Calculated properties

Task: estimate the rev-vdW-DF2 result for the reaction Ni(tmeda)Cl2* → Ni(tmeda)Cl* + Cl* on Al/Ni-terminated NiAl(110) precovered with 5.5 C2H5 per nm² (1.64 nm² cell, tmeda: tetramethylethylenediamine) (remark: the layer has a lower arrangement that the search missed; the saddle has no imaginary mode on a rigid slab; the layer rearranges into a higher form than its reference, and a lower one may exist; the search may have missed a lower arrangement of the layer).
Answer: Ni-Cl separation at the saddle point for the dissociating bond 3.31 Å, q_ads(TS), net Bader charge -0.69 e and zero-point energy contribution to the forward activation barrier -0.02 eV